Within rev-vdW-DF2//r2SCAN+rVV10, the reaction [C4H9S]* + HfCp(OMe)3 → OMe* + [C4H9S]Hf(C5H5)(OMe)2 (HfCp(OMe)3 = (cyclopentadienyl)trimethoxohafnium) at a full inhibitor layer of butanethiol (bound by BuSH + OH* → C4H9S* + H2O; 3.3 per nm²) on amorphous HfO2 with 6.7×10¹⁴ OH/cm² (1.19 nm² surface unit cell) (remark: not checked against measurements; in the adsorbed product the ligand only bridges to the surface; one patch of a glass that a learned potential made) is found to have a ΔE_rxn (separated reactants → adsorbed products) of -0.22 eV.
Within r2SCAN+rVV10, the reaction Mo(CO)3(cht·H)* + H2 → Mo(CO)2(cht·H)(H2)* + CO on amorphous WO3 with 4.1 OH per nm² (a model of tungsten's native oxide), carrying the product of O-H* + Mo(cht)(CO)3 → O-Mo(CO)3(cht·H)* (1.46 nm² cell) (remark: one patch of a glass that a learned potential made; the precursor's own reaction is doubtful) is found to have a Bader partial charge on the reacting Mo atom in the transition-state structure of 1.53 e and a Bader partial charge on the reacting C atom in the transition-state structure of 1.14 e.
Within transition-state theory on r2SCAN+rVV10, B2H6 adsorbed on Ge(100)-(2×1) with H-Ge-Ge-H surface dimers (one H per dimer atom) (cell footprint 1.28 nm², gas pressure set to 10 Pa) (remark: not checked against measurements) is found to have a log10 θ_mol,eq (fractional, non-reactive) at 250 °C of -8.8.
Within transition-state theory on rev-vdW-DF2//r2SCAN+rVV10, the reaction MoCl3(μ-O)* + H2 → MoHCl2(μ-O)* + HCl on Si(100)-(2×1), with one H on each dimer atom, carrying the product of MoOCl4 → MoOCl3* + Cl* (opening one of the surface's Si-Si bonds) (cell footprint 1.18 nm², gas pressure set to 10 Pa) (remark: not checked against measurements; a lower path may exist; other bonds change too; the precursor's own reaction is doubtful) is found to have a base-10 logarithm of the per-site net rate in s⁻¹ at 150 °C, assuming no competing reactions of -9.0, a base-10 logarithm of the per-site net rate in s⁻¹ at 250 °C, assuming no competing reactions of -6.8, a base-10 logarithm of the per-site net rate in s⁻¹ at 350 °C, assuming no competing reactions of -5.4 and a base-10 logarithm of the per-site net rate in s⁻¹ at 450 °C, assuming no competing reactions of -4.3.
Within r2SCAN+rVV10, the reaction MoOCl4 → MoCl4* + O* on clean ruthenium (0001) surface (1.01 nm² surface unit cell) is found to have a Bader partial charge on the reacting Ru atom in the transition-state structure of 0.10 e, a Bader partial charge on the reacting Mo atom in the transition-state structure of 1.52 e and a Bader partial charge on the reacting O atom in the transition-state structure of -0.93 e.
The reaction [C4H9S]* + MoCl5 → Cl* + [C4H9S]MoCl4 at a full inhibitor layer of butanethiol (bound by BuSH → C4H9S* + ½ H2; 6.1 per nm²) on bare W(110) (1.48 nm² cell) was studied in rev-vdW-DF2//r2SCAN+rVV10 (remark: not checked against measurements; the top may be a constrained point on the way into the layer), where its transition-state level, with the zero of energy at the separated reactants equals 2.18 eV.
The reaction Mo(CO)2(NO)* + H2 → MoH(CO)2(NO)* + H* (with that H on an atom that held the fragment) on β-Si3N4(0001) with 6.0 OH and 6.0 NH per nm², carrying the product of O-H* + Mo(MeCp)(CO)2(NO) → O-Mo(CO)2(NO)* + MeCpH (1.50 nm² cell) was studied in r2SCAN+rVV10 (remark: the precursor's own reaction is doubtful; the slab has a lower form), where its d_TS(H–N) of the bond formed in the reaction equals 1.25 Å, its d_TS(Mo–H) of the bond formed in the reaction equals 1.85 Å, its transition-state distance of the cleaved H-H bond equals 1.12 Å and its lower bound on the imaginary frequency of the transition state equals 888 cm^-1.
Within optB88-vdW//r2SCAN+rVV10, H2 adsorbed on methylated amorphous SiO2 (a model of SiOCH), with 2.8 Si-CH3 and 1.4 OH per nm², carrying the product of O-H* + MoCp2H2 → O-MoH2(C5H5)* + CpH (1.45 nm² cell) (remark: not checked against measurements; one patch of a glass that a learned potential made; the slab may have a lower form) is found to have an E_ads of the molecule (negative = bound) of -0.24 eV.
MoO2Cl2 adsorbed on a full inhibitor layer of methanesulfonic acid (bound by MeSO3H → CH3SO3* + ½ H2; 5.6 per nm²) on clean (100) surface of TiN (1.78 nm² surface unit cell) was studied in r2SCAN+rVV10 (remark: its electronic state is in doubt), where its shortest molybdenum–oxygen distance, from the molecule to an inhibitor equals 3.40 Å, its Δz of the precursor's Mo from the undisturbed layer's top heavy atom, positive above it equals 3.1 Å and its adsorbate net charge from Bader analysis equals -0.20 e.
MoCl5 adsorbed on a full inhibitor layer of trimethoxy(propyl)silane (bound by Si(nPr)(OMe)3 + H* → SiC5H13O2* + CH4O; 2.3 per nm²), less one molecule per cell, on hydroxylated monoclinic ZrO2 (-111) surface with a bridging OH density of 4.5 nm⁻² (1.33 nm² surface unit cell) was studied in r2SCAN+rVV10, where its minimum interatomic distance between Cl of the adsorbed molecule and Zr of the substrate surface equals 2.82 Å, its minimum interatomic distance between Mo of the adsorbed molecule and O of the substrate surface equals 2.18 Å, its Δz of the precursor's Mo from the undisturbed layer's top heavy atom, positive above it equals -2.7 Å and its adsorbate net charge from Bader analysis equals -0.16 e.
Within transition-state theory on HSE06-D3(BJ)//r2SCAN+rVV10, bis(ethylcyclopentadienyl)ruthenium adsorbed on hydroxylated rutile SnO2(110) with terminal and bridging OH at 4.7 and 4.7 per nm² respectively (1.29 nm² surface unit cell) (remark: not checked against measurements; an electron probably moves on adsorption; sensitive to the slab's thickness) is found to have an activation energy for molecular desorption from the Arrhenius equation at 250 °C of 0.80 eV, a base-10 logarithm of the rate constant for desorption of the intact molecule in s⁻¹ at 150 °C of 7.8, a base-10 logarithm of the rate constant for desorption of the intact molecule in s⁻¹ at 250 °C of 9.6, a base-10 logarithm of the rate constant for desorption of the intact molecule in s⁻¹ at 350 °C of 10.8 and a base-10 logarithm of the rate constant for desorption of the intact molecule in s⁻¹ at 450 °C of 11.7.
Within transition-state theory on optB88-vdW//r2SCAN+rVV10, the reaction Ru(PhEt)(Et-chd) → Ru(PhEt)* + Et-chd (Ru(PhEt)(Et-chd) = (1-ethyl-1,4-cyclohexadiene)(ethylbenzene)ruthenium) on amorphous Al2O3 with 7.2 OH per nm² (1.11 nm² cell, gas at 10 Pa) (remark: r2SCAN+rVV10 missed its lab check on sticking probabilities; a lower path may exist; an upper limit; from a constrained structure, not a true saddle; one patch of a glass that a learned potential made; the slab has a lower form; with estimated vibrations) is found to have a base-10 logarithm of the per-site net rate in s⁻¹ at 150 °C, assuming no competing reactions of -17.0, a base-10 logarithm of the per-site net rate in s⁻¹ at 250 °C, assuming no competing reactions of -13.2, a base-10 logarithm of the per-site net rate in s⁻¹ at 350 °C, assuming no competing reactions of -11.5 and a base-10 logarithm of the per-site net rate in s⁻¹ at 450 °C, assuming no competing reactions of -10.2.
The reaction [C4H9S]* + HfCl4 → Cl* + [C4H9S]HfCl3 at a full inhibitor layer of butanethiol (bound by BuSH → C4H9S* + ½ H2; 5.0 per nm²) on O-precovered Mo(110) (θ = 0.5 ML, threefold hollows, 2×1 structure) (1.82 nm² surface unit cell) was studied in optB88-vdW//r2SCAN+rVV10 (remark: not checked against measurements), where its overall energy change of reaction from isolated reactants to isolated products equals 1.14 eV.
Within transition-state theory on optB88-vdW//r2SCAN+rVV10, the reaction Hf(NMe2)4 → Hf(NMe2)3* + NMe2* (Hf(NMe2)4 = tetrakis(dimethylamido)hafnium) at a full inhibitor layer of aniline (bound by aniline → C6H6N* + ½ H2; 3.7 per nm²), less one molecule per cell, on bare Cu(110) (1.08 nm² cell, gas at 10 Pa) (remark: not checked against measurements; with estimated vibrations) is found to have a lg(k/s⁻¹) for the reaction starting from the adsorbed state, 250 °C of 3.9.
The reaction O-[C6H11]* + Ru(EtCp)2 → O-Ru(EtCp)* + [C6H11]EtCp* (Ru(EtCp)2 = bis(ethylcyclopentadienyl)ruthenium) at a full inhibitor layer of 3-hexyne (bound by hexyne + H* → C6H11*; 2.8 per nm²), less one molecule per cell, on wurtzite CoO(0001) with 5.7 bridging OH per nm² (a model of cobalt's native oxide) (1.40 nm² cell) was studied in r2SCAN+rVV10 (remark: an unconfirmed saddle), where its reacting C–C distance in the transition state equals 1.83 Å, its r‡(Ru–O) for the reacting atoms equals 3.16 Å, its r‡(C–O) for the reacting atoms equals 1.34 Å, its d(Ru–C)_TS, shortest of 5 reacting pairs equals 2.15 Å and its longest reacting Ru–C distance at the TS (of 5) equals 2.35 Å.